## 4H-SiC in P63mc, P on Si's site next to interstitial H, 4H polytype, charge 0, on the Si site with 4 C at 1.89 to 1.90 Å
r2SCAN meta-GGA results
remark: such values missed their lab check
C 1s binding energy shift from the defect-free crystal in the initial-state approximation, for one atom 2.8 Å from the defect centre (highest value of 3 site types at this distance): 0.35 eV
mean initial-state Si 2p binding energy shift of 2 atoms at 3.3 Å from the defect centre, relative to the pristine crystal: 0.03 eV
initial-state Si 2p core-level shift ΔE_B with respect to the perfect crystal for the atom at 3.4 Å from the defect centre: 0.00 eV
initial-state C 1s core-level shift ΔE_B with respect to the perfect crystal for the atom at 4.1 Å from the defect centre: -0.11 eV

## C in Fd-3m, nearest-neighbor Hᵢ–Al_C pair, charge 0
r2SCAN meta-GGA results
remark: such values missed their lab check
mean initial-state C 1s binding energy shift of 2 atoms at 2.6 Å from the defect centre, relative to the pristine crystal: 0.15 eV
initial-state C 1s core-level shift ΔE_B with respect to the perfect crystal for the atom at 2.7 Å from the defect centre: 0.15 eV
mean initial-state C 1s binding energy shift of 2 atoms at 2.9 Å from the defect centre, relative to the pristine crystal: 0.15 eV
initial-state C 1s core-level shift ΔE_B with respect to the perfect crystal for the atom at 3.1 Å from the defect centre: 0.11 eV
initial-state C 1s core-level shift ΔE_B with respect to the perfect crystal for the atom at 3.4 Å from the defect centre: 0.20 eV
initial-state C 1s core-level shift ΔE_B with respect to the perfect crystal for the atom at 3.7 Å from the defect centre: 0.25 eV